DFT results

With r²SCAN, we obtain for the Mg-Sc-Hf compound MgSc2Hf (R-3m, No. 166) a near-Fermi-level density of states (DOS, window half-width ≈ 0.2 eV) of 1.211 states/eV per atom and a ⟨vF⟩ of 1.956 10⁵ m/s. With LDA, we obtain for an atomically thin sheet of Sn2ZnO3 (tin zinc oxide) (Pmmn, No. 59) (1 monolayer) a theoretical band gap of 2.85 eV. With SCAN+rVV10, we obtain for W at the Ti position in Ti4TaN4 (titanium tantalum nitride) (I4/m, No. 87) (sublattice concentration 1/16) a near-Fermi-level density of states (DOS, window half-width ≈ 0.4 eV) of 0.372 states/eV per atom. With PET-OMat-S (machine-learned potential), we obtain for BaTlSb (barium thallium antimonide) (P63mc, No. 186) an incompressibility of 25 GPa. With r²SCAN, we obtain for the (11-20) ordered Mg0.25Cd0.75S0.5Se0.5 surface (R3m, No. 160) (t_film = 4.2 Å) a surface energy σ of 0.37 J/m^2. With r²SCAN+D3(BJ), we obtain for a neutral vacancy on the S sublattice (site 1 of 2) in Pt3S2Se2Te2 (P3m1, No. 156) (36 atoms/cell) a near-Fermi-level density of states (DOS, window half-width ≈ 0.4 eV) of 0.320 states/eV per atom. In the lab, PbTiO3 (P4mm) shows a = 3.904, c = 4.151 Å (tetragonal). Calculations on tetragonal PbTiO3 (P4mm) with r²SCAN yield an a-axis length of 3.868 Å and a lattice parameter c of 4.358 Å. With BEEF-vdW, we obtain for Ga substituting for Ge (next to 1 Ge and 3 Sn) in Sn2Ge3C (Cm) (1 in 18) a near-Fermi-level density of states (DOS, window half-width ≈ 0.4 eV) of 0.101 states/eV per atom. Calculations on Ag2ZnCoTeO6 (C2, No. 5) with HSE06 yield a theoretical band gap of 2.12 eV. With r²SCAN+SOC, we obtain for Rb3Tl3Cl2Br4 (Cm, No. 8) (remark: doubtful: it includes the strain energy of another functional's geometry) a formation energy of -1.57 eV atom⁻¹. With PBEsol, we obtain for a (10-10) slab of V-Co-Ni compound VCo3Ni3 (P63/m, No. 176) (t_film = 11.4 Å) a magnetization M of 0.68 Bohr magnetons per atom. Calculations on Pd2GeO6 (C2/m, No. 12) with r²SCAN+D3(BJ) yield a formation energy of -0.86 eV atom⁻¹. With r²SCAN, we obtain for Pt at the Pd position (site 1 of 2) in Pd-In compound Pd2In (Pnma, No. 62) (sublattice concentration 1/16) a near-Fermi-level density of states (DOS, window half-width ≈ 0.4 eV) of 0.364 states/eV per atom. With PBEsol+SOC, we obtain for Sc6MnZnN2 (scandium manganese zinc nitride) (R32, No. 155) a theoretical band gap of 0.00 eV. Calculations on the Ru-Rh compound Ru3Rh (Imm2, No. 44) with HSE06 yield a near-Fermi-level density of states (DOS, window half-width ≈ 0.2 eV) of 0.700 states/eV per atom and a ⟨vF⟩ of 6.379 10⁵ m/s. Calculations on Hf at the Ta position in M'-type gadolinium tantalate (25% Hf doping) with rMS-RPBEl yield a total spin moment ms of the cell of 27 μB and a highest spin moment of any atom of 6.804 μB. With r²SCAN, we obtain for F substituting for O (site 1 of 2) in CaZn2TeO6 (R3) (1 in 24) a ΔE_sub of -0.40 eV. Calculations on Co at the Mg position in magnesium aluminate spinel (Fd-3m, No. 227) (sublattice concentration 1/8) with r²SCAN+rVV10 yield a total spin moment ms of the cell of 3 μB and a highest spin moment of any atom of 2.519 μB. Calculations on Pd at the Ru position in Mo-Ru-Al compound Mo2RuAl5 (P4/mmm, No. 123) (sublattice concentration 1/4) with PBEsol yield a ΔE_sub of -0.97 eV. With r²SCAN, we obtain for La at the Y position in Y-Sc-Al compound YSc2Al (P4/mmm, No. 123) (sublattice concentration 1/8) a near-Fermi-level density of states (DOS, window half-width ≈ 0.4 eV) of 1.171 states/eV per atom. Calculations on the (110) Cu2SiSeTe2 surface (Cmc21, No. 36) (t_film = 12.1 Å) with HLE17 yield an electron affinity (EA) of 5.83 eV. With r²SCAN+rVV10, we obtain for a neutral vacancy on the Fe sublattice (site 1 of 2) in Ta-Cr-Fe compound Ta4CrFe3 (P4/mmm, No. 123) (32 atoms/cell) a near-Fermi-level density of states (DOS, window half-width ≈ 0.4 eV) of 0.743 states/eV per atom, a spin polarization P close to the Fermi level of 23.86 %, a total spin moment ms of the cell of 10.34 μB and a highest spin moment of any atom of 1.664 μB. With HSE06+D3, we obtain for Pt3PdS8 (platinum palladium sulfide) (R-3m, No. 166) an a-axis length of 7.017 Å, a lattice parameter c of 16.61 Å, a crystal density of 6.667 g/cm³, a mean NN distance of 2.367 Å and an average interlayer spacing of 5.537 Å. Calculations on the (11-20) ordered MnAs0.5Sb0.5 surface (P-6m2, No. 187) (t_film = 3.7 Å) with PBEsol yield a magnetization M of 1.35 Bohr magnetons per atom.